First-principles data

At the HSE06 on r2SCAN+rVV10 geometries level, ZrO2 (polar orthorhombic Pca2₁) doped with Nd on 6.25% of the cation sublattice and charge-balanced by vacancies on 1.56% of O sites ((001) thin film, in-plane biaxial strain +2%, one Zr30Nd2O63 quasirandom supercell, homogeneous ferroelectric switching with the path passing through the tetragonal polymorph) (remark: not checked against measurements; the band's highest image may be no saddle; the tetragonal structure is distorted) shows a switching barrier of 30.4 meV per formula unit.
According to DFT (LDA), polar orthorhombic (Pca21) HfO2 with Y on 6.25% of the cation sites and compensating vacancies on 1.56% of the O sites ((001) film at -2% biaxial strain, one quasi-random Hf30Y2O63 cell, uniform polarization reversal through the tetragonal structure) (remark: not checked against measurements) has a switching barrier of 54.5 meV per formula unit, an energy of the reversed state relative to the start, with the dopants left in place of 19.0 meV per formula unit and a spontaneous polarization (half the charge switched along c) of 56.2 μC/cm².
According to DFT-PBEsol, HfO2 (polar orthorhombic Pca2₁) doped with Er on 6.25% of the cation sublattice and charge-balanced by vacancies on 1.56% of O sites ((111) thin film, in-plane biaxial strain 0%, one Hf30Er2O63 quasirandom supercell, homogeneous ferroelectric switching with the path passing through the tetragonal polymorph) (remark: not checked against measurements) has a switching barrier of 63.8 meV per formula unit, an energy of the reversed state relative to the start, with the dopants left in place of 14.2 meV per formula unit and a spontaneous polarization (half the charge switched along c) of 49.8 μC/cm².
According to HSE06 on r2SCAN+rVV10 geometries, Sr/Ta co-substituted Pca2₁ ZrO2 (Sr on 3.12% of cation sites, Ta on 6.25% of cation sites) (zero stress, one Zr29Ta2SrO64 SQS supercell, best unconstrained minimum-energy path found for switching 32 f.u.) (remark: not checked against measurements) has a switching barrier of 29.9 meV per formula unit.
According to HSE06 on r2SCAN+rVV10 geometries, wurtzite Al0.67Sc0.33N with Zn on 2.08% of the cation sites and Ti on 2.08% of the cation sites (stress-free, one quasi-random Al30Sc16TiZnN48 cell, uniform polarization reversal through the layered hexagonal structure) (remark: not checked against measurements) has a switching barrier of 70.1 meV per formula unit.
According to DFT-PBEsol, ZrO2 (polar orthorhombic Pca2₁) doped with Er on 6.25% of the cation sublattice and charge-balanced by vacancies on 1.56% of O sites ((001) film, -2% biaxial strain, Zr30Er2O63 SQS cell, homogeneous polarization switching with polar and spacer layers interchanged) (remark: not checked against measurements) has a switching barrier of 34.8 meV per formula unit, an energy of the reversed state relative to the start, with the dopants left in place of 20.8 meV per formula unit and a spontaneous polarization (half the charge switched along c) of 53.9 μC/cm².
At the DFT-r2SCAN level, wurtzite GaN with Mg on 37.5% of the cation sites and W on 12.5% of the cation sites (stress-free, one quasi-random Ga24Mg18W6N48 cell, uniform polarization reversal through the layered hexagonal structure) (remark: not checked against measurements; an electronic state is unsure) shows a switching barrier of 130.8 meV per formula unit, an energy of the reversed state relative to the start, with the dopants left in place of 17.0 meV per formula unit and a spontaneous polarization (half the charge switched along c) of 116.5 μC/cm².
At the r2SCAN+rVV10 level, wurtzite-structure GaN containing 4.17 at.% strontium and 4.17 at.% zirconium relative to total cations (fully relaxed, one Ga44Sr2Zr2N48 SQS, uniform switching through the layered hexagonal (P6_3/mmc) structure) (remark: not checked against measurements) shows a switching barrier of 428.3 meV per formula unit, an energy of the reversed state relative to the start, with the dopants left in place of 7.0 meV per formula unit and a spontaneous polarization (half the charge switched along c) of 128.6 μC/cm².
At the HSE06 on r2SCAN+rVV10 geometries level, Hf0.5Zr0.5O2 (polar orthorhombic Pca2₁) doped with Er on 6.25% of the cation sublattice and charge-balanced by vacancies on 1.56% of O sites (Hf15Zr15Er2O63 SQS (one configuration), (001) film strained biaxially by -2%, collective polarization reversal, anions crossing the cation planes, Pbcm-mediated) (remark: not checked against measurements) shows a switching barrier of 157.4 meV per formula unit.
According to r2SCAN+rVV10, ZrO2 (polar orthorhombic Pca2₁) doped with Be on 3.12% of the cation sublattice and charge-balanced by vacancies on 1.56% of O sites ((111)-oriented film at -2% biaxial strain, single Zr31BeO63 special quasirandom structure, lowest unconstrained polarization-switching path found for 32 formula units) (remark: not checked against measurements; the path passes a structure below both polar states) has a switching barrier of 19.3 meV per formula unit.
According to DFT-PBEsol, Ti-doped polar orthorhombic ZrO2 (Pca2₁) with Ti on 12.5% of cation sites (Zr28Ti4O64 SQS (one configuration), (001) film strained biaxially by 0%, collective polarization reversal, anions crossing the cation planes, Pbcm-mediated) (remark: not checked against measurements) has a switching barrier of 109.0 meV per formula unit, an energy of the reversed state relative to the start, with the dopants left in place of 0.2 meV per formula unit and a spontaneous polarization (half the charge switched along c) of 69.8 μC/cm².
According to DFT-r2SCAN, polar orthorhombic (Pca21) ZrO2 with Sc on 6.25% of the cation sites and H on 3.12% of the anion sites (zero stress, single Zr30Sc2O62H2 SQS cell, homogeneous polarization switching with polar and spacer layers interchanged) (remark: not checked against measurements; another path to the same state is lower) has a switching barrier of 90.1 meV per formula unit.
At the HSE06 on r2SCAN+rVV10 geometries level, wurtzite ZnS containing 16.7 at.% cadmium relative to total cations (zero stress, one Zn40Cd8S48 SQS supercell, best unconstrained minimum-energy path found for switching 48 f.u.) (remark: not checked against measurements) shows a switching barrier of 69.7 meV per formula unit.
According to DFT-r2SCAN, polar orthorhombic (Pca21) ZrO2 with Tm on 6.25% of the cation sites and compensating vacancies on 1.56% of the O sites (stress-free, one quasi-random Zr30Tm2O63 cell, uniform polarization reversal with oxygen crossing the cation planes, through Pbcm) (remark: not checked against measurements) has a switching barrier of 146.0 meV per formula unit, an energy of the reversed state relative to the start, with the dopants left in place of 2.3 meV per formula unit and a spontaneous polarization (half the charge switched along c) of 67.7 μC/cm².
At the HSE06 on r2SCAN+rVV10 geometries level, wurtzite GaN with Ca on 16.7% of the cation sites and Zr on 16.7% of the cation sites ((0001) film at 0% biaxial strain, one quasi-random Ga32Ca8Zr8N48 cell, uniform polarization reversal through the layered hexagonal structure) (remark: not checked against measurements) shows a switching barrier of 335.5 meV per formula unit.
At the DFT-PBEsol level, Ce-doped polar orthorhombic ZrO2 (Pca2₁) with Ce on 12.5% of cation sites (Zr28Ce4O64 SQS (one configuration), (001) film strained biaxially by -2%, collective polarization reversal, anions crossing the cation planes, Pbcm-mediated) (remark: not checked against measurements) shows a switching barrier of 122.8 meV per formula unit, an energy of the reversed state relative to the start, with the dopants left in place of -0.1 meV per formula unit and a spontaneous polarization (half the charge switched along c) of 71.0 μC/cm².
According to HSE06 on r2SCAN+rVV10 geometries, polar orthorhombic (Pca21) HfO2 with Sr on 6.25% of the cation sites and compensating vacancies on 3.12% of the O sites ((001) film at -2% biaxial strain, one quasi-random Hf30Sr2O62 cell, lowest unconstrained path found for polarization reversal in 32 formula units) (remark: not checked against measurements; the path passes a structure below both polar states) has a switching barrier of 15.3 meV per formula unit.
According to r2SCAN+rVV10, wurtzite ZnO doped with In (8.33% of cation sites), charge-compensated by cation vacancies (4.17% of cation sites) (fully relaxed, one Zn42In4O48 SQS, uniform switching through the layered hexagonal (P6_3/mmc) structure) (remark: not checked against measurements) has a switching barrier of 67.4 meV per formula unit, an energy of the reversed state relative to the start, with the dopants left in place of -4.2 meV per formula unit and a spontaneous polarization (half the charge switched along c) of 77.2 μC/cm².
At the r2SCAN+rVV10 level, wurtzite-structure AlN containing 8.33 at.% beryllium and 8.33 at.% zirconium relative to total cations (zero stress, one Al40Be4Zr4N48 SQS supercell, best unconstrained minimum-energy path found for switching 48 f.u.) (remark: not checked against measurements) shows a switching barrier of 75.2 meV per formula unit.
According to HSE06 on r2SCAN+rVV10 geometries, wurtzite AlN with Be on 25% of the cation sites and Hf on 25% of the cation sites (stress-free, one quasi-random Al24Be12Hf12N48 cell, uniform polarization reversal through the layered hexagonal structure) (remark: not checked against measurements) has a switching barrier of 142.4 meV per formula unit.
According to DFT-PBEsol, wurtzite-structure AlN containing 8.33 at.% zinc and 8.33 at.% titanium relative to total cations ((0001) thin film, in-plane biaxial strain +3%, one Al40Zn4Ti4N48 quasirandom supercell, homogeneous ferroelectric switching along the path through the planar h-BN-like configuration) (remark: not checked against measurements) has a switching barrier of 132.0 meV per formula unit, an energy of the reversed state relative to the start, with the dopants left in place of 1.9 meV per formula unit and a spontaneous polarization (half the charge switched along c) of 113.1 μC/cm².
According to r2SCAN+rVV10, Hf0.75Zr0.25O2 (polar orthorhombic Pca2₁) doped with Ga on 6.25% of the cation sublattice and charge-balanced by vacancies on 1.56% of O sites (stress-free, single Hf23Zr7Ga2O63 special quasirandom structure, collective polarization reversal through the Pbcm intermediate with oxygen crossing the cation planes) (remark: not checked against measurements) has a switching barrier of 145.8 meV per formula unit, an energy of the reversed state relative to the start, with the dopants left in place of 5.4 meV per formula unit and a spontaneous polarization (half the charge switched along c) of 71.0 μC/cm².
At the HSE06 on r2SCAN+rVV10 geometries level, orthorhombic Pca2_1 HfO2 with Al and Si on 12.5% and 6.25% of the cation sites and compensating V_O on 3.12% of the O sites (zero stress, single Hf26Al4Si2O62 SQS cell, homogeneous polarization switching with polar and spacer layers interchanged) (remark: not checked against measurements; includes an atom's hop to another site; may be too low, as this method's own top may lie elsewhere) shows a switching barrier of 54.1 meV per formula unit.
At the HSE06 on r2SCAN+rVV10 geometries level, La/Nb co-substituted Pca2₁ HfO2 (La on 6.25% of cation sites, Nb on 6.25% of cation sites) ((001) thin film, in-plane biaxial strain 0%, one Hf28La2Nb2O64 quasirandom supercell, homogeneous ferroelectric switching with the path passing through the tetragonal polymorph) (remark: not checked against measurements) shows a switching barrier of 50.4 meV per formula unit.